r2SCAN predicts that silicon dioxide (SiO₂) [Pn3̄m, cubic] has a compression modulus of 303 GPa. In experiments on SiO2 (phase not stated), the bulk modulus is 38 GPa (silica).
r2SCAN predicts that NiSiSb [P21/c] has a compression modulus of 116 GPa.
r²SCAN+U predicts that Ni₇O₈ [P3̄m1, trigonal] has a compression modulus of 195 GPa.
r2SCAN gives Li₃WO₄(OH) [P1̄, triclinic] a compression modulus of 70 GPa.
r2SCAN predicts that MgMn₂Ga [I4/mmm, tetragonal] has a compression modulus of 71 GPa.
r²SCAN+rVV10 predicts that TeS7 [P21/c] has a compression modulus of 10 GPa.
r2SCAN gives CaAuSF [Cmme, orthorhombic] a compression modulus of 73 GPa.
r²SCAN+rVV10 gives Pb3Yb2SnTe6 [P3m1] a compression modulus of 45 GPa.
r2SCAN predicts that Mn₂FeRu [P4/mmm, tetragonal] has a compression modulus of 141 GPa.
r2SCAN predicts that Fe₂PtH [I4mm, tetragonal] has a compression modulus of 195 GPa.
r²SCAN+rVV10 predicts that Na₅Cd₄ReO₁₀ [C2/m, monoclinic] has a compression modulus of 86 GPa.
r²SCAN+U gives Cu₅MnSc₆O₁₃ [P6̄m2, hexagonal] a compression modulus of 156 GPa.
r2SCAN gives MnHfN [P2₁/m, monoclinic] a compression modulus of 160 GPa.
r2SCAN predicts that PtSiS [Pca2₁, orthorhombic] has a compression modulus of 156 GPa.
r2SCAN gives Nb4SiC3 [P63/mmc] a compression modulus of 253 GPa.
r2SCAN gives TaW7 [P4/mmm] a compression modulus of 305 GPa.
r2SCAN gives MgNb2B2 [P4/mbm] a compression modulus of 181 GPa.
r2SCAN predicts that Ti₂VAl [Cmcm, orthorhombic] has a compression modulus of 119 GPa.
r2SCAN predicts that W3OsC2 [P-6m2] has a compression modulus of 380 GPa.
r2SCAN predicts that Ti₂Nb₃Fe₁₀Sn₅ [Immm, orthorhombic] has a compression modulus of 142 GPa.
r2SCAN predicts that Co3Ga4 [R-3m] has a compression modulus of 142 GPa.
r2SCAN predicts that Nb₃CrMn₂AlSi₂ [Amm2, orthorhombic] has a compression modulus of 155 GPa.
r²SCAN+U gives TiTcO₄ [P2₁/c, monoclinic] a compression modulus of 242 GPa.
r²SCAN+U predicts that Ca₃Mo₂O₇ [Cc, monoclinic] has a compression modulus of 155 GPa.
r2SCAN predicts that beta-Nb2N [P-31m] has a compression modulus of 271 GPa.
r2SCAN gives Hf₃Se [Cmcm, orthorhombic] a compression modulus of 128 GPa.
r2SCAN predicts that Nb2V10Au3Hg [Pmmm] has a compression modulus of 150 GPa.
r2SCAN gives MgVO₂ [I4₁/amd, tetragonal] a compression modulus of 181 GPa.
r2SCAN predicts that Sc6Ni12Cu6Ga14Ge [Pm-3] has a compression modulus of 138 GPa.
r2SCAN predicts that MgTi2CN2 [P-3m1] has a compression modulus of 229 GPa.
r2SCAN predicts that Ti₄BN₂ [Cmcm, orthorhombic] has a compression modulus of 232 GPa.
r2SCAN predicts that ReSi18N30H11 [P1] has a compression modulus of 101 GPa.